DFT results

optB88-vdW//r2SCAN+rVV10 run on amorphous SiO₂ with 4.1 OH/nm², reaction O-[C4H12NSi]* + Hf(OtBu)4 → O-Hf(OtBu)3* + [C4H12NSi]OtBu (Hf(OtBu)4 = tetrakis(tert-butoxo)hafnium) at a full inhibitor layer of bis(dimethylamino)dimethylsilane (bound by SiMe2(NMe2)2 + H* → SiC4H12N* + C2H7N; 2.1 per nm²), surface cell area 1.45 nm² (remark: not checked against measurements; crowded by its periodic images; one patch of a glass that a learned potential made; the slab has a lower form) finished: energy barrier with respect to the adsorbed state = 3.07 eV